Computed values

Formula  System  Theory  Remark  Electric quadrupole coupling constant C_Q of the O-17 nucleus [MHz]  Electric field gradient asymmetry parameter
amorphous In-Ga oxide (In:Ga = 1:2)  O atom (bonded to 1 In and 2 Ga; 2.82 Å from the defect) at interstitial H (charge +1; as a hydroxyl; nearest metals Ga at 2.4 Å, In at 2.8 Å, Ga at 2.8 Å, In at 3.0 Å and Ga at 3.1 Å)  r²SCAN  such values missed their lab check; a learned potential made the glass  5.43  0.30